Calculated properties

optB88-vdW//r²SCAN+rVV10 predicts that the reaction Ru(tmm)(CO)3 → C7H5O3Ru* + H* (by C-H scission; Ru(tmm)(CO)3 = tricarbonyl(trimethylenemethane)ruthenium) at a full inhibitor layer of 1,3-dimethylimidazol-2-ylidene (bound by IMe → C5H7N2* + ½ H2; 3.8 per nm²), less one molecule per cell, on clean Ru(0001) surface (lateral cell area: 1.57 nm²) (remark: not checked against measurements; the top may be a constrained point on the way into the layer) has an energy of the transition state with respect to the separated reactants of 0.19 eV and a ΔE‡ shift of the TS level by the inhibitor (inhibited − uninhibited, best site on each) of 2.91 eV.

HSE06-D3(BJ)//r²SCAN+rVV10 gives the reaction [C11H19O2]* + Mo(CO)6 → [C11H19O2]Mo(CO)5* + CO at a full inhibitor layer of 2,2,6,6-tetramethyl-3,5-heptanedione (enol) (bound by Hthd + OH* → C11H19O2* + H2O; 1.8 per nm²), less one molecule per cell, on amorphous Al2O3 with 7.2×10¹⁴ OH/cm² (lateral cell area: 1.11 nm²) (remark: not checked against measurements; one patch of a glass that a learned potential made; the slab has a lower form) an energy of the transition state with respect to the separated reactants of 1.08 eV, an E_TS − E_IS, with the adsorbed state as initial state (IS) of 1.86 eV, a reaction energy before product desorption, relative to the separated reactants of 0.52 eV and a ΔE_rxn (separated reactants → separated products) of 0.73 eV.

optB88-vdW//r²SCAN+rVV10 predicts that the reaction [C4H9S]* + Zr(NMe2)4 → NMe2* + [C4H9S]Zr(NMe2)3 (Zr(NMe2)4 = tetrakis(dimethylamido)zirconium) at a full inhibitor layer of butanethiol (bound by BuSH → C4H9S* + ½ H2; 6.1 per nm²), less one molecule per cell, on bare Cu(111) (1.48 nm² cell) (remark: not checked against measurements; a higher saddle may lie on the way; a surface atom is drawn up, over an unknown barrier; an inhibitor lifts off the surface, over an unknown barrier; from a constrained structure, not a true saddle; the true top may be higher) has an energy of the transition state with respect to the separated reactants of 1.47 eV and an E_TS − E_IS, with the adsorbed state as initial state (IS) of 2.39 eV.

rev-vdW-DF2//r²SCAN+rVV10 gives the reaction MoOF4 → MoOF3* + F* at a full inhibitor layer of acetic acid (bound by AcOH + NH2* → C2H3O2* + NH3; 4.3 per nm²), less one molecule per cell, on amorphous Si3N4 with 4.3 NH2 and 4.3 NH per 100 Å² of surface (lateral cell area: 1.16 nm²) (remark: not checked against measurements; from a constrained structure, not a true saddle; its edge-sharing tetrahedra may be unusually reactive; one patch of a glass that a learned potential made; the slab has a lower form; the true top may be higher) an energy of the transition state with respect to the separated reactants of -0.06 eV, an E_TS − E_IS, with the adsorbed state as initial state (IS) of 0.99 eV and a ΔE‡ shift of the TS level by the inhibitor (inhibited − uninhibited, best site on each) of 0.21 eV.